DFT results

Crystal, Functional, Total energy change from the initial state [eV]
"Si: silicon with 2 Pt and 2 H added, structure 5ea0c3", PBEsol, 0.23